Simulation summary

According to harmonic transition-state theory on optB88-vdW//rev-vdW-DF2, the reaction CO2* → CO* + O* on Ru(0001) precovered with 5.9 CO per nm² (periodic surface cell of 1.02 square nanometres) (remark: the same calculation in rev-vdW-DF2 missed its lab check on clean surfaces' barriers; any barrier to entering the layer is left out) has a log10(sr) at 300 °C, with sr the reactive sticking coefficient without blocking by the layer of -1.9.
At the harmonic transition-state theory on r²SCAN+rVV10//rev-vdW-DF2 level, ZnI2(a) → ZnI(a) + I(a) on the Mo(110) facet (remark: the same calculation in rev-vdW-DF2 missed its lab check on barriers; the barrier may be far too high, as the path may not begin at the reactant's lowest pose; the path may not begin at the reactant's pose; no saddle, as the path falls straight to the products) shows a common logarithm of the reaction probability per molecule striking the surface from the gas at 300 °C of 0.0.
According to harmonic transition-state theory on rev-vdW-DF2, the reaction Rh(cod)(Cp)* → Rh(cod)* + (Cp)* on Rh(111) precovered with 5.1 O per nm² (1.57 nm² cell, cod: 1,5-cyclooctadiene) (remark: this method missed its lab check on clean surfaces' barriers; any barrier to entering the layer is left out; the saddle is mainly another motion than the bond's breaking; may be too fast, as any rise to the separated fragments isn't counted) has a log10(sr) at 300 °C, with sr the reactive sticking coefficient without blocking by the layer of 0.0.
According to harmonic transition-state theory on r²SCAN+rVV10//rev-vdW-DF2, the reaction O2* → 2 O* on Ir(111) precovered with 1.2 (MeCp) per nm² (1.61 nm² cell) (remark: the same calculation in rev-vdW-DF2 missed its lab check on clean surfaces' barriers; any barrier to entering the layer is left out) has a log10(sr) at 300 °C, with sr the reactive sticking coefficient without blocking by the layer of 0.0.